DFT results

the praseodymium hafnium arsenide PrHfAs (P4/nmm) was studied in r2SCAN+rVV10 (remark: 4f moments left out; the magnetic order is undecided), where its max. atomic moment equals 0.15 Bohr magnetons, its saturation magnetic polarisation J_s equals 0.07 T, its magnitude of the spin polarisation of the Fermi-level density of states equals 10 % and its energy change from FM to the most stable non-FM ordering equals 11 meV per magnetic atom.
Within r2SCAN meta-GGA, Li4RhO4 (P42/mnm) is found to have a max. atomic moment of 1.44 Bohr magnetons, a saturation magnetic polarisation J_s of 0.36 T and an energy change from FM to the most stable non-FM ordering of 7 meV per magnetic atom.
Within r2SCAN+rVV10, the europium bismuth oxide EuBi2O4 (R-3m) (remark: the magnetic order is undecided) is found to have a max. atomic moment of 6.32 Bohr magnetons, a saturation magnetic polarisation J_s of 0.00 T, a magnitude of the spin polarisation of the Fermi-level density of states of 0.0 % and an energy change from FM to the most stable non-FM ordering of -1 meV per magnetic atom.
Within HSE06 hybrid DFT, the barium europium bismuth oxide Ba2EuBiO6 (R-3) is found to have a max. atomic moment of 5.87 Bohr magnetons, a saturation magnetic polarisation J_s of 0.43 T and an energy change from FM to the most stable non-FM ordering of 0.0 meV per magnetic atom.
Within r2SCAN meta-GGA, the europium gallium silicide Eu2Ga3Si (P6/mmm) is found to have a max. atomic moment of 6.84 Bohr magnetons, a saturation magnetic polarisation J_s of 1.20 T, a magnitude of the spin polarisation of the Fermi-level density of states of 54 % and an energy change from FM to the most stable non-FM ordering of 5 meV per magnetic atom.
Within DFT (PBE), ZnCr2O4 (Fd-3m) is found to have a max. atomic moment of 2.34 Bohr magnetons, a saturation magnetic polarisation J_s of 0.00 T and an energy change from FM to the most stable non-FM ordering of -64 meV per magnetic atom.
Within r2SCAN meta-GGA, NaGdSiS4 (P2_1/c) (remark: the magnetic order is undecided) is found to have a max. atomic moment of 6.97 Bohr magnetons, a saturation magnetic polarisation J_s of 0.00 T and an energy change from FM to the most stable non-FM ordering of 0.0 meV per magnetic atom.
intermetallic Y2Co17 (R-3m) was studied in r2SCAN meta-GGA, where its max. atomic moment equals 1.96 Bohr magnetons, its saturation magnetic polarisation J_s equals 1.40 T, its magnitude of the spin polarisation of the Fermi-level density of states equals 65 % and its energy change from FM to the most stable non-FM ordering equals 100 meV per magnetic atom. Experimentally, Y2Co17 (R-3m) has a saturation magnetisation of 1.26 T (Th2Zn17 type).